With HSE06, we obtain for LaScCu₂O₂Te₂ (P4mm, no. 99) a calculated E_gap of 1.08 eV.
Calculations on Rh₄ZnGe₂ (P4/mmm, no. 123) with PET-OMat-S (machine-learned potential) yield a wavenumber of the lowest-lying optical phonon at the Brillouin zone centre (negative if imaginary) of 105.6 cm^-1.
Calculations on Hg3SeTe2 (I-4m2) (-1.5% uniaxial strain along [100]) with Stillinger-Weber (force field) yield a strain-induced change in total energy of 0.973 meV/atom and a stress along the uniaxial loading direction (positive for tension) of -0.648 GPa.
Calculations on PtSi₂ (Fm3̄m, no. 225) with HSE06 yield a density of states N(E) averaged over approximately EF ± 0.4 eV of 0.224 states/eV per atom and a highest phonon frequency at q = 0 for the cell used in the calculation of 424.1 cm^-1.
Calculations on VNi (P4/mmm, no. 123) with HISS+SOC yield a calculated E_gap of 0.00 eV.
With PBEsol, we obtain for MgSc₂Ru (P4/mmm, no. 123) (on the lattice of MgSc2Zr) a wavenumber of the lowest-lying optical phonon at the Brillouin zone centre (negative if imaginary) of 94.99 cm^-1.
Calculations on Si₂GeGa (Cm, no. 8) with PBEsol yield a mean atomic volume of 18.7 Å³/atom.
Calculations on Si₄CGe₃ (Amm2, no. 38) (at 9 GPa) with r2SCAN yield a density of states N(E) averaged over approximately EF ± 0.2 eV of 0.056 states/eV per atom.
With optB88-vdW, we obtain for ScNbAl₄ (F4̄3m, no. 216) a formation enthalpy of -0.42 eV atom⁻¹.
Calculations on W₄Se₃STe₄ (Cm, no. 8) with SOGGA (remark: doubtful: it includes the strain energy of another functional's geometry) yield a mixing energy relative to WSeTe and WSTe in the Pm structure of 1.807 meV/atom.
Calculations on Cu2ZnSnS2Te2 (Fmm2) (at 4 GPa) with HSE06 yield a mean atomic volume of 22.9 Å³/atom.
Calculations on RbMgAgTe₂ (I4̄m2, no. 119) (-0.5% uniaxial strain along [001]) with PET-OMat-S (machine-learned potential) yield a strain-induced change in total energy of 0.060 meV/atom and a stress along the uniaxial loading direction (positive for tension) of -0.119 GPa.